{"formula": "Bi2Sb2PO4Cl", "sg": "Cm", "xc": "PBE", "avg. distance from Bi to its 3 NNs [Å]": 2.458, "avg. distance from Sb to its 3 NNs [Å]": 2.147}